First-principles data

Compound & Case & Theory & Remark & Normal component of the 2D stress tensor along armchair (tension-positive convention) [N/m] & 2D stress σ along the zigzag direction (σ > 0 for tension) [N/m] \\
\hline
an SnS-type monolayer of SnTe & at +2% biaxial strain, relaxed from a polar start & r²SCAN & not checked against measurements & 0.55 & 0.99 \\
single-layer SnS sheet with the SnS-type lattice & under +2% uniaxial strain along the armchair direction, zigzag lattice constant fixed, relaxed from a polar initial structure & r2SCAN+rVV10 & not checked against measurements & 0.28 & 0.32 \\
SnS-structured monolayer GeS & with +4% biaxial strain applied, after relaxing an initially polar structure & r2SCAN+rVV10 & not checked against measurements & 1.14 & 2.30 \\